PBEsol on rescaled r²SCAN geometries run on Au [Fm3̄m], free-standing (100) nanofilm (thickness 0.41 nm), 2 atomic layers, 300 K, current along [001] (remark: not checked against measurements) finished: ballistic conductance per width = 5.51 G₀/nm, ballistic conductance per cross-sectional area = 1.05 ×10¹⁵ S/m², ratio to the bulk's ballistic conductance per area = 1.18, ratio to the bulk's conductivity (at the same constant relaxation time) = 1.14